O vacancy close to the o-HfO2(100)/a-SiO2 heterointerface, orthorhombic HfO2, 1.8 Å from interface 1, Hf CN = 3; HSE06 (remark: one site in one model); net magnetic moment (spin only) in charge state +1: 1 μB; R_min(Hf-Hf) across the vacancy (charge +1): 3.56 Å; largest Hirshfeld atomic magnetic moment, on Hf, in charge state +1: 0.29 μB
(V_O + N) near the interface of polar-oriented Al0.25Ga0.75N with overlying SiO2, Al0.25Ga0.75N(0001) metal face/a-SiO2 interface 1, 1.0 Å into the SiO2; HSE06 (remark: one site in one model); net magnetic moment (spin only) in charge state -1: 0.00 μB; d(N–Si), shortest bond of the N atom, q = -1: 1.659 Å; IAO atomic charge of N for the defect in charge state -1: -1.17 e
extra Ga atom at an interstitial site near the amorphous Al2O3/amorphous InGaZn4O7 interface, 4.7 Å into the amorphous Al2O3 from interface 1, bonded to 5 O at charge +3, bonded to 1 Al + 2 O at charge +1; HSE06 (remark: one site in one model); net magnetic moment (spin only) in charge state +2: 1 μB; d(Ga–O), shortest bond of the Ga atom, q = +2: 1.873 Å; IAO atomic charge of Ga for the defect in charge state +2: 0.84 e; largest Hirshfeld atomic magnetic moment, on Ga, in charge state +2: 0.48 μB
an O vacancy with added H near the interface of amorphous SiO2 on amorphous InGaZnO4, 0.1 Å into the amorphous SiO2 from interface 2; HSE06 (remark: one site in one model); net magnetic moment (spin only) in charge state -3: 0.00 μB; d(H–Si), shortest bond of the H atom, q = -3: 1.468 Å; IAO atomic charge of H for the defect in charge state -3: -0.20 e
O interstitial near the o-Hf0.5Zr0.5O2(100)/a-SiO2 interface, in a-SiO2, 1.2 Å from interface 1, nearest neighbours 1 O + 1 Si (q = +2) and 1 Hf + 1 Si (q = -2); HSE06 (remark: one site in one model; the defect moves or rebonds away from this site); net magnetic moment (spin only) in charge state +2: 0.00 μB; nearest-neighbour distance of the O atom (O–O), q = +2: 1.429 Å; IAO atomic charge of O for the defect in charge state +2: -0.45 e
vacant O site near the amorphous Al2O3/monolayer WSe2 interface, d = 5.5 Å from interface 2 into a-Al2O3, local coordination 3 × Al; HSE06+D3(BJ) (remark: one site in one model); net magnetic moment (spin only) in charge state +2: 0.00 μB; R_min(Al-Al) across the vacancy (charge +2): 3.73 Å
C_i near the SiO2/Si(001) interface in model 2, 1.3 Å deep in the Si from interface 1, bonds to 3 Si at charge +1 vs. 3 Si at charge -2; HSE06 (remark: one site in one model); net magnetic moment (spin only) in charge state -1: 1 μB; d(C–Si), shortest bond of the C atom, q = -1: 1.759 Å; IAO atomic charge of C for the defect in charge state -1: -1.20 e; largest Hirshfeld atomic magnetic moment, on Si, in charge state -1: 0.31 μB
S on C's site near the interface of SiO2 on the polar faces of 4H-SiC, 1.2 Å into the 4H-SiC from interface 1, the Si face, (0001), of 4H-SiC against SiO2, at a site bonded to 4 Si; HSE06 (remark: one site in one model); net magnetic moment (spin only) in charge state 0: 0.00 μB; d(S–Si), shortest bond of the S atom, q = 0: 2.155 Å; IAO atomic charge of S for the defect in charge state 0: -0.18 e
ordinary As-As bond with an additional chlorine atom close to the interface between an Al2O3 overlayer and As-terminated In0.5Ga0.5As(001), 1.2 Å deep in In0.5Ga0.5As, interface 1, top As-terminated In0.5Ga0.5As(001)/Al2O3 interface; HSE06 (remark: one site in one model); net magnetic moment (spin only) in charge state +1: 0.00 μB; d(Cl–As), shortest bond of the Cl atom, q = +1: 2.252 Å; IAO atomic charge of Cl for the defect in charge state +1: -0.19 e
a Si vacancy near the interface of pseudomorphic Ge on Si(001), 3.4 Å into the Si from interface 1, at a site bonded to 4 Si; HSE06 (remark: one site in one model; the defect moves or rebonds away from this site); net magnetic moment (spin only) in charge state -1: 1 μB; R_min(Si-Si) across the vacancy (charge -1): 2.43 Å; largest Hirshfeld atomic magnetic moment, on Si, in charge state -1: 0.39 μB
H interstitial near the amorphous HfO2/monolayer MoS2 interface, at a depth of 0.4 Å inside the single-layer MoS2 measured from interface 2, with 1 O bond(s) in the +1 charge state and 1 S bond(s) in the -1 charge state; HSE06+D3(BJ) (remark: one site in one model); net magnetic moment (spin only) in charge state -1: 0.00 μB; d(H–S), shortest bond of the H atom, q = -1: 1.400 Å; IAO atomic charge of H for the defect in charge state -1: 0.00 e
Zn_Hf near the a-HfO2/a-InGa3Zn2O8 interface, d = 5.6 Å from interface 2 into a-HfO2, local coordination 7 × O; HSE06 (remark: one site in one model); net magnetic moment (spin only) in charge state -1: 1 μB; d(Zn–O), shortest bond of the Zn atom, q = -1: 1.949 Å; IAO atomic charge of Zn for the defect in charge state -1: 1.53 e; largest Hirshfeld atomic magnetic moment, on O, in charge state -1: 0.46 μB
a-SiOₓ with x = 1.5 and one extra Ni atom, in the -1 charge state, mean over the most stable site of each cell; r2SCAN (remark: the glass is a bond-switching model); total magnetisation: 1 μB
near-interface V_N–F defect in the Al2SiO5/GaN(0001) stack, d = 0.8 Å into GaN, interface 2: N-polar GaN(000-1)/Al2SiO5; HSE06 (remark: one site in one model; its depth differs with its charge); net magnetic moment (spin only) in charge state 0: 0.00 μB; d(F–Al), shortest bond of the F atom, q = 0: 1.853 Å; IAO atomic charge of F for the defect in charge state 0: -0.50 e
B adatom on free-standing monolayer 2H-MoSe2; HSE06 (remark: the same atoms are lower as another defect; such sites, shapes and spins missed their lab check); N_↑ − N_↓ (q = -1): 2 μB; nearest-neighbour B–Se distance in charge state -1: 1.98 Å; B height above the top atomic layer in charge state -1: 0.05 Å; Bader charge on B (q = -1): 0.65 e
O vacancy near the amorphous SiO2/β-Ga2O3(-201) interface, site with 4 Ga nearest neighbours, 6.1 Å into β-Ga2O3 from interface 2; HSE06 (remark: one site in one model); net magnetic moment (spin only) in charge state 0: 0.00 μB; R_min(Ga-Ga) across the vacancy (charge 0): 2.81 Å
F on Se's site in free-standing monolayer WSe2 (2H) under 2% biaxial tension; HSE06 (remark: such sites, shapes and spins missed their lab check); N_↑ − N_↓ (q = -1): 0.0 μB; nearest-neighbour F–W distance in charge state -1: 2.13 Å; Bader charge on F (q = -1): -0.77 e
Ge dangling bond (backed by three O) with added Cl near the interface of nitrided GeO2 on Ge(001), in the amorphous GeO2, 5.1 Å away from interface 1; HSE06 (remark: one site in one model); net magnetic moment (spin only) in charge state 0: 0.00 μB; d(Cl–Ge), shortest bond of the Cl atom, q = 0: 2.120 Å; IAO atomic charge of Cl for the defect in charge state 0: -0.23 e
germanium vacancy close to the interface between SiO2 and Si0.5Ge0.5(001) strained to the Si lattice constant, Si0.5Ge0.5 side of interface 2, d = 4.9 Å, NN = 2 Ge + 2 Si; HSE06 (remark: one site in one model); net magnetic moment (spin only) in charge state 0: 0.00 μB; d_min(Si-Ge) across the vacancy, q = 0: 2.86 Å
interstitial N near the interface of HfO2/SiO2 on Si(001) (model 2), 0.3 Å into the amorphous SiO2 from interface 3, the second interface of SiO2 with HfO2, bonded to 1 Hf + 1 O + 1 Si at charge 0, bonded to 1 O + 2 Si at charge -1; HSE06 (remark: one site in one model); net magnetic moment (spin only) in charge state 0: 1 μB; d(N–O), shortest bond of the N atom, q = 0: 1.329 Å; IAO atomic charge of N for the defect in charge state 0: -0.36 e; largest Hirshfeld atomic magnetic moment, on N, in charge state 0: 0.56 μB
missing O atom with 2 H atoms added, near the boundary of amorphous ZrO2 on amorphous SiO2, in the amorphous ZrO2, 0.3 Å away from interface 1; HSE06 (remark: one site in one model); net magnetic moment (spin only) in charge state +1: 1 μB; largest Hirshfeld atomic magnetic moment, on Zr, in charge state +1: 0.29 μB
In_Hf near the a-HfO2/a-In3GaZn2O8 interface, d = 0.0 Å from interface 1 into a-In3GaZn2O8, local coordination 6 × O; HSE06 (remark: one site in one model); net magnetic moment (spin only) in charge state +1: 0.00 μB; d(In–O), shortest bond of the In atom, q = +1: 2.070 Å; IAO atomic charge of In for the defect in charge state +1: 1.16 e
vacancy on the P site near the interface of Al2O3 and In-terminated InP (001), d = 8.0 Å from interface 1 on the InP side, upper InP (001) face with cation termination contacting Al2O3, 4×In coordination; HSE06 (remark: one site in one model); net magnetic moment (spin only) in charge state +1: 0.00 μB; R_min(In-In) across the vacancy (charge +1): 3.41 Å
Ta adatom on freestanding pristine 1H-MoS2 monolayer, biaxially stretched by 2%, at its energetically most favourable site; r²SCAN+rVV10 (remark: a lower state that displaces an atom of the sheet isn't counted); total magnetisation: 1 μB
Os substitutional at the Pt site of freestanding single-layer 1T-PtS2; HSE06 (remark: such sites, shapes and spins missed their lab check); N_↑ − N_↓ (q = -1): 1 μB; nearest-neighbour Os–S distance in charge state -1: 2.38 Å; Bader charge on Os (q = -1): 0.91 e; N_↑ − N_↓ (q = -2): 0.0 μB; nearest-neighbour Os–S distance in charge state -2: 2.37 Å; Bader charge on Os (q = -2): 0.75 e
Ni_Pt–V_Se complex in free-standing monolayer 1T-PtSe2; HSE06 (remark: may be a broken-symmetry spin state; such sites, shapes and spins missed their lab check); N_↑ − N_↓ (q = 0): 0.0 μB; N_↑ − N_↓ (q = -1): 1 μB; N_↑ − N_↓ (q = -2): 2 μB
near-interface interstitial H atom in the HfO2-on-GaAs(110) stack, 1.9 Å into the GaAs from interface 2, the lower (110) face of GaAs against HfO2, bonded to 1 As + 1 Ga at charge +1, bonded to 1 Ga at charge -1; HSE06 (remark: one site in one model); net magnetic moment (spin only) in charge state 0: 1 μB; d(H–Ga), shortest bond of the H atom, q = 0: 1.697 Å; IAO atomic charge of H for the defect in charge state 0: -0.08 e; largest Hirshfeld atomic magnetic moment, on As, in charge state 0: 0.32 μB
interstitial O near the Si(001)/HfO2 interface, 0.6 Å into the Si from interface 2, the lower (001) face of Si against HfO2, bonded to 2 Si at charge 0, bonded to 1 Hf + 1 Si at charge -2; HSE06 (remark: one site in one model; its rebonding leaves an atom further out short of a bond; the defect moves or rebonds away from this site; its depth differs with its charge); net magnetic moment (spin only) in charge state -1: 1 μB; d(O–Si), shortest bond of the O atom, q = -1: 1.620 Å; IAO atomic charge of O for the defect in charge state -1: -0.87 e; largest Hirshfeld atomic magnetic moment, on Si, in charge state -1: 0.52 μB
O vacancy close to the o-Hf0.5Zr0.5O2(100)/a-Al2O3 heterointerface, site 4.6 Å inside orthorhombic Hf0.5Zr0.5O2, counted from interface 2, coordinated to 1 Hf and 2 Zr; HSE06 (remark: one site in one model); net magnetic moment (spin only) in charge state -2: 0.00 μB; d_min(Hf-Zr) across the vacancy, q = -2: 3.11 Å
SiO2 on Si0.75Ge0.25(001) coherently strained to Si, Si dangling bond (backed by two Si and one Ge, a centre of the Pb family) with N in place of the Si near the interface, 0.9 angstroms inside the Si0.75Ge0.25 from interface 1; HSE06 (remark: one site in one model); net magnetic moment (spin only) in charge state 0: 0.00 μB; d(N–Si), shortest bond of the N atom, q = 0: 1.739 Å; IAO atomic charge of N for the defect in charge state 0: -0.98 e
Ge vacancy with added 3 H near the interface of pseudomorphic Si0.5Ge0.5 on Si(001), 3.5 angstroms inside the Si0.5Ge0.5 from interface 1; HSE06 (remark: one site in one model); net magnetic moment (spin only) in charge state +1: 0.00 μB
O vacancy near the a-Al2O3/ZnO(11-20) interface, 2.3-Å depth into ZnO relative to interface 1, bonded to 4 Zn atoms; HSE06 (remark: one site in one model); net magnetic moment (spin only) in charge state +1: 1 μB; R_min(Zn-Zn) across the vacancy (charge +1): 3.15 Å; largest Hirshfeld atomic magnetic moment, on Zn, in charge state +1: 0.21 μB